r2SCAN+SOC run on Li2SrSnSe4 (space group I-42m), Mg substituting for Li, 1 in 8 (remark: doubtful: it includes the strain energy of another functional's geometry) finished: energy of substitution = 1.19 eV
DFT-r2SCAN run on cubic AuMg2Rh (space group #225), neutral Rh-on-Au antisite, 32-atom host supercell finished: mean density of states in a window of roughly ±0.4 eV centred on E_F = 0.318 states/eV per atom
DFT-r2SCAN run on Fr3K2AgSb2 (space group R-3m) finished: enthalpy of formation = -0.51 eV/atom
r2SCAN+D3(BJ) run on Nb2MoTe6 (space group C2/m), sheet, 2 layers finished: mean NN distance = 2.723 Å, out-of-plane distance between the outermost atoms = 11.00 Å, average interlayer distance d = 6.981 Å
DFT-r2SCAN run on orthorhombic Pd12S2SeTe (space group #44) (remark: doubtful: it relaxed to a cell whose proportions differ from the given one's by over 8%) finished: compression modulus = 110 GPa
rVV10 run on TaSn3SSe7 (space group P3m1), Y substituting for Ta, 1 in 4 finished: energy of substitution = -3.25 eV
HISS run on (100) orthorhombic AlCuZn2 surface (space group #59), 6.4-Å-thick slab (remark: doubtful) finished: work function = 4.60 eV
DFT-HSE06 run on tetragonal Cl3FrTl2 (space group #139) finished: theoretical E_g (direct) = 4.138 eV, hole effective mass (harmonic mean over directions) = 0.812 m₀
HSE12s run on Li2O (space group Pnma), (010) surface, 9.3 Å film finished: EA = 0.96 eV
r2SCAN+D3(BJ)-ATM run on Y2Se2Te (space group Immm) finished: theoretical maximum bandgap in the neighbourhood of the Fermi energy = 1.780 eV, theoretical E_gap (HOMO-LUMO) = 1.780 eV
MS-PBEl run on orthorhombic GaIn3Sb4 (space group #25), neutral Sb vacancy (next to 1 Ga and 3 In), 32-atom simulation cell, with respect to the elemental phases (remark: doubtful: it includes the strain energy of another functional's geometry) finished: E_form = 2.30 eV
HSE12 run on MgScIr2Ga2 (space group P-3m1) finished: mean density of states in a window of roughly ±0.2 eV centred on E_F = 0.167 states/eV per atom